DFT results

Interstitial H (charge -1; 7.4 Å into the Si from the Si/SiO2 interface at the channel's lower face; nearest its centre are H at 0.0 Å, Si at 1.7 Å and Si at 2.4 Å) in a stack of ZrO2/SiO2 bilayer on (001) silicon was studied in PBEsol on HSE06 geometries (remark: atoms' shifts narrowly missed their lab check; one small model of the interface), where its initial-state Si 2p binding-energy shift caused by the defect (one atom 1.7 Å from the defect's centre) equals -0.40 eV, its initial-state Si 2p binding-energy shift caused by the defect (one atom 2.4 Å from the defect's centre) equals -0.31 eV, its initial-state Si 2p binding-energy shift caused by the defect (mean over 2 atoms 2.5 Å from the defect's centre) equals -0.27 eV, its initial-state Si 2p binding-energy shift caused by the defect (one atom 2.6 Å from the defect's centre) equals -0.40 eV, its initial-state Si 2p binding-energy shift caused by the defect (mean over 2 atoms 2.7 Å from the defect's centre) equals -0.34 eV and its initial-state Si 2p binding-energy shift caused by the defect (one atom 2.8 Å from the defect's centre) equals -0.22 eV.